First-principles data

Task: estimate the r²SCAN+rVV10 result for the reaction SiH4(g) → SiH3* + H* (dissociative adsorption) at the two atoms of one dimer (bare Si and bare Si) on Si(001)-(2×1):Br surface, apart from the reacting sites (2.36 nm² surface cell).
Answer: ΔE_ZPE of the intrinsic activation barrier (adsorbed state → TS) -0.02 eV, change in the transition-state energy on including ZPE, versus separated reactants 0.03 eV, zero-point vibrational energy (ZPVE) correction to the adsorption energy of the reactant before it reacts 0.05 eV and ΔZPE of reaction (separated reactants → product) 0.07 eV

Q: What does harmonic transition-state theory on r²SCAN+rVV10//rev-vdW-DF2 give for Al(N(CH₃)₂)(acac)_ads → Al(N(CH₃)₂)_ads + acac_ads on a CoAl(110) slab with a mixed Al/Co surface layer (acac: acetylacetonate) (remark: the same calculation in rev-vdW-DF2 missed its lab check on barriers; DFT didn't follow the whole path; the slab's lower magnetic state isn't used)?
A: The log10 kf(200 °C) in s⁻¹ is 3.5, the log10 kf(300 °C) in s⁻¹ is 5.0, the log10 kf(400 °C) in s⁻¹ is 6.1 and the log10 of the reverse reaction rate per site in s⁻¹ at unit coverages and 300 °C is 8.5.

Q: What does ωB97M-V/SMD//B3LYP-D4 give for Si–O scission (cluster: Si(OSiH₃)₂(CH₃)-OSiH₃, model for: low-k SiCOH, etchant: aq. H₃PO₄ with H₃O⁺) (microsolvated by 3 additional H2O, c(preassociated etchant) = 1 mol/L, direct path without an adduct) (remark: this method missed its lab check)?
A: The ΔEel(separated reactants → reactant complex) is -37.8 kJ/mol, the electronic energy of the transition state relative to the separated reactants (Si-O forms, Si-O breaks and 2 H transfers) is 12.4 kJ/mol and the electronic energy of the post-reaction complex with respect to the separated reactants is -39.1 kJ/mol.

Q: What does RPBE give for Cl-for-Al substitution at the CSL interface of Al₃Sc(111) and WC-type TaN(0001) (N-terminated) (one solute atom per 0.87 nm², with TaN strained -1.6% and -1.6% to fit a 1:4 surface-cell match at 0° rotation) (remark: the same calculation in r2SCAN missed its lab check; an idealized interface, with no sites tried inside the TaN; the fracture surfaces are metastable; the conductor would break within itself first)?
A: The Rice-Wang change in work of separation per solute atom, solute on the Al₃Sc fracture surface (negative if embrittling) is -2.17 eV.

Q: What does ωB97X-D3(BJ) give for the gas-phase reaction HfCpCl3 + Si(CH3)(OSiH3)3 → Hf(CH3)CpCl2 + SiCl(OSiH3)3 (second reactant: a molecular model of a methyl; surface modeled: a low-k organosilicate)?
A: The length of the reacting Hf–Cl bond in the first reactant is 2.35 Å, the first-reactant Mayer bond order for the Hf–Cl bond that undergoes reaction is 1.10, the Hirshfeld stockholder charge of the first reactant's hafnium atom is 0.56 e, the Si–C bond length (reacting bond, second reactant) is 1.84 Å, the Mayer bond order (MBO) of the reactive Si–C bond in the second reactant is 1.22 and the reaction-site Si charge in the second reactant from Hirshfeld population analysis is 0.57 e.

Q: What does DFT-LDA give for rutile-structured TiO₂ with Ti-site co-substitution of 1 Sc and 1 P per 8-f.u. supercell (lowest-energy config. found, stress = 0, SG Cm, ideal rutile axes, a ≤ b) (remark: not checked against measurements)?
A: The length of lattice vector a is 4.553 Å, the unit-cell edge length b is 4.553 Å, the unit-cell dimension c is 2.916 Å, the formula unit volume Vfu is 30.22 Å3 and the maximum lattice angle deviation from 90° is 1.8 °.

Q: What does HSE06 on r²SCAN geometries give for an O atom (bonded to 1 In, 1 Ga and 2 Zn; 2.87 Å from the defect) at an O vacancy holding two H (charge +2; as one H on metal and a hydroxyl; the missing O was bonded to 3 In and 1 Zn; nearest metals In at 2.1 Å, In at 2.1 Å, In at 2.6 Å, Zn at 2.7 Å and Ga at 3.2 Å) in amorphous InGaZnO₄ generated with a cooling rate of 3 K/ps (remark: such values missed their lab check; a learned potential made the glass)?
A: The ¹⁷O quadrupolar coupling constant C_Q is 3.09 MHz.

Task: estimate the DFT-LDA result for calcium-doped ZrO₂, antipolar orthorhombic phase (Pbca), 3.12% of cation sites doped, 1.56% of oxygen sites vacant as compensation (on a (001) polar-phase template at -3% epitaxial strain, in its own energetically favored orientation, one Zr₃₁CaO₆₃ quasirandom configuration) (remark: not checked against measurements).
Answer: energy relative to the polar orthorhombic Pca2_1 film -83.8 meV per formula unit

Q: What does harmonic transition-state theory on optB88-vdW//rev-vdW-DF2 give for H loss from SiH₃N(C(CH₃)(NCH₃))(CH₃)* to give SiH₂N(C(CH₃)(NCH₃))(CH₃)* + H* on the Ru(101̄5) facet (remark: the same calculation in rev-vdW-DF2 missed its lab check on barriers; it probably has a faster way to split)?
A: The log10 of the reverse reaction rate per site in s⁻¹ at unit coverages and 300 °C is 9.6 and the log₁₀ of the surface reaction probability per collision from the gas phase at 300 °C is 0.0.

Task: estimate the r²SCAN+rVV10 result for an isolated Cu adatom on Mo(110) with 25% Pt in the top layer (remark: this method missed its lab check on metal adatoms; the added element's arrangement is assumed).
Answer: Eb of the adatom relative to the free atom (negative = bound) -3.764 eV

Task: estimate the ωB97X-D3(BJ) result for gaseous BiMe2⁻ (singlet, anion of: dimethylbismuth).
Answer: Hirshfeld partial charge on bismuth -0.42 e and Hirshfeld group charge of each methyl ligand -0.29 e

Q: What does transition-state theory on rev-vdW-DF2//r²SCAN+rVV10 give for the reaction O-H* + Ru(tmm)(CO)3 → O-Ru(CO)3(tmm·H)* (Ru(tmm)(CO)3 = tricarbonyl(trimethylenemethane)ruthenium) on native oxide of molybdenum, modeled as amorphous MoO₃ with 4.1 OH per nm² (in-plane cell area 1.46 nm², pressure of the gas 10 Pa) (remark: this method missed its lab check on sticking probabilities; one patch of a glass that a learned potential made)?
A: The Arrhenius activation energy of the reaction from the adsorbed state at 250 °C is 0.74 eV, the log10 of the rate constant from the adsorbed state in s⁻¹ at 250 °C is 5.7, the log10 of the rate constant of the reverse reaction in s⁻¹ at 250 °C is 1.7 and the log₁₀ of the forward reaction rate per surface site (s⁻¹) at 250 °C, back reaction ignored is -2.1.

Task: estimate the r²SCAN+rVV10 result for one Kr atom in glassy SiO₂ of low density (lowest-energy interstitial site of one cell, centre 3.53 Å from the nearest pristine host atom, shortest contact with the host Kr···O 3.54 Å) (remark: not checked against measurements; the glass is a bond-switching model).
Answer: gas insertion energy E_ins (w.r.t. the free gas, negative for binding) -0.29 eV and E_sol(with ZPE) − E_sol(without ZPE) 0.01 eV

Q: What does transition-state theory on HSE06-D3(BJ)//r²SCAN+rVV10 give for the reaction [C5H7O2]* + HfCp2Cl2 → Cl* + [C5H7O2]Hf(C5H5)2Cl (HfCp2Cl2 = dichlorobis(cyclopentadienyl)hafnium) at a full inhibitor layer of acetylacetone (enol) (bound by Hacac + NH2* → C5H7O2* + NH3; 3.4 per nm²), less one molecule per cell, on amorphous Si₃N₄ film surface with NH₂ and NH site densities of 4.3 and 4.3 nm⁻², respectively (in-plane cell area 1.16 nm², pressure of the gas 10 Pa) (remark: not checked against measurements; a higher saddle may lie on the way; a spectator ligand has slipped on or left its metal; from a constrained structure, not a true saddle; its edge-sharing tetrahedra may be unusually reactive; one patch of a glass that a learned potential made; the slab has a lower form; with estimated vibrations)?
A: The log10 of net reaction events per site per second at 150 °C, disregarding competing reactions is -38.4, the log10 of net reaction events per site per second at 250 °C, disregarding competing reactions is -31.5 and the log10 of net reaction events per site per second at 350 °C, disregarding competing reactions is -26.9.

Q: What does PBE0-D3(BJ)//ωB97X-D3(BJ) give for the gas-phase reaction MoCp2 + HOSiH2OSiH2OH → MoH(OSiH2OSiH2OH)Cp2 (second reactant: a molecular model of a pair of neighbouring silanols; surface modeled: silica) (remark: not checked against measurements)?
A: The molar reaction enthalpy ΔrH at T = 298 K is -125.5 kJ/mol.

Q: What does HSE06 hybrid DFT give for an O-O dimer formed by self-trapped holes (peroxide, defect charge +2) in an amorphous oxide with cation ratio In:Ga:Zn = 2:3:1 (on atoms within a few Å of an O site at the top of the valence band, originally bonded to Ga at 1.89 Å, Zn at 2.12 Å, In at 2.24 Å, In at 2.33 Å, Fermi level at the conduction band minimum, against the perfect film) (remark: a learned potential made the glass; not checked against measurements, and a related check on crystals missed; one site in one model)?
A: The defect formation energy, q = +2 is 4.08 eV.